Crystal & Space group & System & Method & Remark & Mean electron effective mass [m_e] \\
\hline
C$_2$ClSc$_3$ & P-3m1, #164 & - & TASK & - & 0.53 \\
Li2ZnTiO4 & P-6m2 & - & r2SCAN & doubtful & 0.93 \\
ordered In$_{0.5}$GaAl$_{0.5}$O$_3$ & R3, #146 & biaxially strained by +0.5% in the (0001) plane & PW91 & - & 0.22 \\
Cd$_3$In$_2$O$_8$Si & Cm, #8 & biaxially strained by +1% in the (100) plane & PBE & doubtful: the gap is so narrow that the bands may be inverted & 0.16 \\
B2PN & P-4m2 & - & PBEsol & doubtful: the gap is so narrow that the bands may be inverted & 0.23 \\
KRbS$_3$ & Cmc2$_1$, #36 & - & LDA & - & 0.60 \\
Al$_6$As$_2$PSb$_3$ & P3m1, #156 & - & LDA & - & 0.36 \\
ordered ZnSn$_{0.5}$Ge$_{0.5}$O$_3$ & R3, #146 & - & AM05 & - & 0.19 \\
ordered Sn$_{0.5}$Ge$_{0.5}$HfO$_4$ & Cmm2, #35 & under 8 GPa pressure & optB88-vdW & - & 0.44 \\
ordered PbZr$_{0.5}$Ti$_{0.5}$O$_3$ & R3m, #160 & +1.6% biaxial (0001) strain at constant perpendicular cell length & PBEsol & - & 1.44 \\
InNaTe$_2$ & I4/mcm, #140 & - & PBE & - & 0.21 \\
ordered Sr$_{0.5}$Ca$_{0.5}$ZrO$_3$ & P4/mmm, #123 & - & PW91 & - & 0.48 \\
lithium indate & P6$_3$/mmc, #194 & - & r2SCAN & - & 0.33 \\
ordered W$_{0.5}$Mo$_{0.5}$S$_{0.75}$Te$_{1.25}$ & Pm, #6 & +0.75% strain applied along the [100] axis & optB88-vdW & - & 0.72 \\
ordered Ba$_{0.875}$Ca$_{0.125}$HfO$_3$ & Pm-3m, #221 & - & LDA & - & 0.46 \\
pre-perovskite PbTiO3 & I4/m & +2% uniaxial strain along [110], other dimensions held & optB88-vdW & - & 1.08 \\